Crystal; Case; Functional; Remark; Solute binding energy relative to a substitutional site in bulk Mo, negative if bound [eV]
Sb solute at the Σ9(114)[1-10] STGB in bcc Mo; Mo substitutional site, 1.9 Å off the boundary plane, 1 solute/0.84 nm²; r²SCAN; this method missed its lab check; -0.68